Computed values

alpha-NiMoO4 (C2/m) (+1.6% biaxial strain in the (100) plane) was studied in r²SCAN+rVV10, where its theoretical band gap equals 2.3 eV. In the lab, unstrained NiMoO4 (C2/m) shows an optical gap of 2.81 eV (powder, UV-Vis diffuse reflectance).
Within LDA, Ti4ZrSe10 (P-3m1, trigonal) (at 2 GPa) is found to have a theoretical band gap of 0.0 eV.
Fe4WV5 (P4/mmm, tetragonal) was studied in PBEsol+DMFT, where its theoretical band gap equals 0.0 eV.
PdFeTi2Sb2 (I-42d, tetragonal) was studied in r2SCAN, where its theoretical band gap equals 0.8 eV.